Calculated properties

| compound | case | functional | remark | result |
|---|---|---|---|---|
| bare monoclinic WO3(001) | ordered monolayer of the phosphonic acid C12H27O3P (R-PO(OH)2 → RPO3H* + H*, R = dodecyl, H* on a surface anion), 3.69 molecules per nm², 2 per cell | r2SCAN+rVV10 on rev-vdW-DF2 geometries | this kind of calculation missed its lab check; such changes were mostly too negative; protons moved, so the layer isn't quite the equation's product | change in work function on coating (the step in the vacuum level, with no band bending) -2.05 eV |
| pristine (100) face of TiN | ordered monolayer of the phosphonic acid C12H27O3P (R-PO(OH)2 → RPO3H* + ½ H2, R = dodecyl), molecular coverage 3.74 nm⁻², 1 per periodic cell | rev-vdW-DF2 | this kind of calculation missed its lab check; such changes were mostly too negative | change in work function on coating 0.46 eV |
| clean W(110) single-crystal surface | ordered monolayer of the alkyne C12H5F17 (R-C≡CH → RCC* + ½ H2, R = 1H,1H,2H,2H-perfluorodecyl), molecular coverage 2.36 nm⁻², 1 per periodic cell | optB88-vdW on rev-vdW-DF2 geometries | this kind of calculation missed its lab check; such changes were mostly too negative; noisy by about 0.05 eV | change in work function on coating -0.03 eV |
| pristine α-Al2O3(0001) | ordered monolayer of the thiol C10H5F17S (R-SH → RS* + H*, R = 1H,1H,2H,2H-perfluorodecyl, H* on a surface anion), molecular coverage 3.41 nm⁻², 2 per periodic cell | rev-vdW-DF2 | this kind of calculation missed its lab check; such changes were mostly too negative | change in work function on coating (the step in the vacuum level, with no band bending) 0.90 eV |
| pristine (101) face of TiO2 in the anatase structure | ordered monolayer of the carboxylic acid C5H10O2 (R-COOH → RCOO* + H*, R = butyl, H* on a surface anion), molecular coverage 2.58 nm⁻², 1 per periodic cell | rev-vdW-DF2 | this kind of calculation missed its lab check; such changes were mostly too negative | change in work function on coating (the step in the vacuum level, with no band bending) -1.31 eV |
| bare Au(111) | ordered monolayer of the thiol C12H10S (R-SH → RS* + ½ H2, R = biphenyl-4-yl), 3.43 molecules per nm², 1 per cell | r2SCAN+rVV10 on rev-vdW-DF2 geometries | this kind of calculation missed its lab check; without the metal adatoms that real thiolates bind; such changes were mostly too negative; without the herringbone reconstruction | change in work function on coating -1.12 eV |
| bare monoclinic HfO2(-111) | ordered monolayer of the thiol C8H18S (R-SH → RS* + H*, R = octyl, H* on a surface anion), 2.29 molecules per nm², 1 per cell | r2SCAN+rVV10 on rev-vdW-DF2 geometries | this kind of calculation missed its lab check; such changes were mostly too negative | change in work function on coating (the step in the vacuum level, with no band bending) -0.86 eV |
| bare Ru(0001) | ordered monolayer of the thiol C6H6S (R-SH → RS* + ½ H2, R = phenyl), 3.97 molecules per nm², 2 per cell | rev-vdW-DF2 | this kind of calculation missed its lab check; such changes were mostly too negative | change in work function on coating -2.12 eV |
| clean Mo(110) single-crystal surface | ordered monolayer of the alkyne C8H6 (R-C≡CH → RCC* + ½ H2, R = phenyl), molecular coverage 4.09 nm⁻², 2 per periodic cell | BEEF-vdW on rev-vdW-DF2 geometries | this kind of calculation missed its lab check; such changes were mostly too negative | change in work function on coating -0.62 eV |
| bare Cu(100) | ordered monolayer of the phosphonic acid C18H39O3P (R-PO(OH)2 → RPO3* + H2, R = octadecyl), 4.51 molecules per nm², 2 per cell | r2SCAN+rVV10 on rev-vdW-DF2 geometries | this kind of calculation missed its lab check; such changes were mostly too negative | change in work function on coating 0.06 eV |
| bare Cu2O(111) | ordered monolayer of the phosphonic acid C11H26NO3P (R-PO(OH)2 → RPO3H* + H*, R = 11-aminoundecyl, H* on a surface anion), 4.84 molecules per nm², 3 per cell | rev-vdW-DF2 | this kind of calculation missed its lab check; such changes were mostly too negative; a non-stoichiometric surface may be more stable; not every molecule is bonded to the surface; protons moved, so the layer isn't quite the equation's product; includes a rearrangement of the surface | change in work function on coating (the step in the vacuum level, with no band bending) -1.61 eV |
| clean Ta(110) single-crystal surface | ordered monolayer of the phosphonic acid C10H6F17O3P (R-PO(OH)2 → RPO3H* + ½ H2, R = 1H,1H,2H,2H-perfluorodecyl), molecular coverage 2.61 nm⁻², 1 per periodic cell | r2SCAN+rVV10 on rev-vdW-DF2 geometries | this kind of calculation missed its lab check; such changes were mostly too negative | change in work function on coating -1.14 eV |
| α-quartz SiO2(0001) slab with a geminal hydroxyl coverage of 9.7 OH/nm² | ordered monolayer of the aminosilane C6H17NSi (O-H* + R-SiMe2(NMe2) → O-SiMe2R* + HNMe2, R = ethyl), molecular coverage 2.44 nm⁻², 2 per periodic cell | r2SCAN+rVV10 on rev-vdW-DF2 geometries | this kind of calculation missed its lab check; such changes were mostly too negative | change in work function on coating (the step in the vacuum level, with no band bending) -1.01 eV |
| Si(111), with one H on each top Si atom | ordered monolayer of the alkene C10H20 (Si-H* + R-CH=CH2 → Si-CH2CH2R*, R = octyl), 5.21 molecules per nm², 2 per cell | optB88-vdW on rev-vdW-DF2 geometries | this kind of calculation missed its lab check; such changes were mostly too negative | change in work function on coating (the step in the vacuum level, with no band bending) -0.89 eV |
| clean Ag(111) single-crystal surface | ordered monolayer of the thiol C6H5F9S (R-SH → RS* + ½ H2, R = 1H,1H,2H,2H-perfluorohexyl), molecular coverage 2.32 nm⁻², 1 per periodic cell | rev-vdW-DF2 | this kind of calculation missed its lab check; without the metal adatoms that real thiolates bind; such changes were mostly too negative | change in work function on coating 0.24 eV |
| β-Si3N4(0001) with 6.0 OH and 6.0 NH per nm² | ordered monolayer of the silanetriol C11H26O4Si (O-H* + R-Si(OH)3 → O-Si(OH)2R* + H2O, R = 11-hydroxyundecyl), 4 molecules per nm², 2 per cell | optB88-vdW on rev-vdW-DF2 geometries | this kind of calculation missed its lab check; such changes were mostly too negative; the silanes aren't cross-linked | change in work function on coating (the step in the vacuum level, with no band bending) -1.02 eV |